First-principles data

We ran DFT (r2SCAN) on rhombohedral Ba-Zn-Al compound BaZn2Al (space group R-3m) and found that its formation energy is -0.2 eV per atom.
When a neutral vacancy on the niobium sublattice in rhombohedral lithium scandium niobium oxide (LiSc2NbO6) (space group R3) (40 atoms per supercell) is calculated with hybrid DFT (HSE06), the calculated largest gap near E_F is 2.426 eV, the calculated highest occupied to lowest unoccupied eigenvalue gap is 1.579 eV, the total magnetization of the cell is 5 μB and the highest spin moment of any atom is 0.824 μB.
We ran MACE-MPA-0 (machine-learned potential) on a neutral H interstitial in ScPbIO6 (space group P312) (27-atom cell, from the pure elements) and found that its energy of formation is -0.8 eV.
When the (100) surface of Cs2CuAuCl6 (space group I4/mmm) (3.6 Å film) is calculated with DFT (r2SCAN), the E_vac − E_VBM is 5.4 eV.
When orthorhombic Mn-Fe-Pt-Ni compound MnFe2PtNi4 (space group Amm2) is calculated with DFT (r2SCAN), the formation energy is -0.2 eV per atom.
When Ga4AlSb5 (space group I-4) is calculated with hybrid DFT (HSE06), the calculated min. direct gap is 1.121 eV and the directional harmonic mean hole mass ⟨1/m_h*⟩⁻¹ is 0.115 m0. Experiment gives Al0.2Ga0.8Sb (alloy, F-43m) a band gap of 0.94 eV (300 K, cast ingot, p-type 8.6e17 to 2.8e18 cm-3, optical).
We ran WC on a neutral Si vacancy (site 2 of 4) in Si4C (space group C2/m) (30-atom cell) and found that its density of states N(E) averaged over approximately E_F ± 0.4 eV is 0.261 states/eV per atom.
When tetragonal barium silver copper oxide (Ba2AgCuO4) (space group P4/mmm) is calculated with DFT (LDA), the compression modulus is 120 GPa.
We ran DFT (r2SCAN) on tetragonal HfTiPd2Cu2Al2 (space group P-4m2) and found that its cell volume per atom is 15 A^3/atom.
When orthorhombic Hf-Ti-In compound Hf3Ti2In(010) (space group Cmmm) (slab thickness = 6.6 Å) is calculated with DFT-PBEsol, the surface energy σ is 2.2 J m-2.
We ran LC-ωPBE on Zr substituting for Ba (6-fold site) in Ba3V2O8 (space group R-3m) (16.7% Zr) and found that its total magnetization of the cell is 2 μB.
When a neutral Sb vacancy (site 2 of 7) in GaAl6Sb7 (space group R3m) (42-atom cell) is calculated with hybrid DFT (HSE06), the calculated highest occupied to lowest unoccupied eigenvalue gap is 0.000 eV.
We ran DFT (r2SCAN) on the (010) surface of orthorhombic magnesium copper nickel germanide (Mg2CuNiGe2) (space group Ibam) (slab thickness = 18.5 Å) and found that its mean nearest-neighbour (NN) spacing is 2.530 Å, its separation of the film's two opposite outermost atomic planes is 16.03 Å and its shortest interatomic distance d_min is 2.405 Å.
When the (100) surface of Pt5Ag4 (space group I4/mmm) (8.5 Å film) is calculated with DFT-PBEsol, the surface energy σ is 1.9 J m-2.
We ran DFT-PBEsol on a neutral La vacancy (15-fold site) in Mg3La4 (space group P2/m) (28-atom cell) and found that its average outward displacement of the defect's nearest neighbors is 0.025 Å and its maximum atomic displacement in the host lattice is 0.216 Å.
When the (110) surface of Ti2MoNi (space group P4/mmm) (4.4 Å film) is calculated with v2-sregTM, the density of states N(E) averaged over approximately E_F ± 0.2 eV is 1.169 states/eV per atom.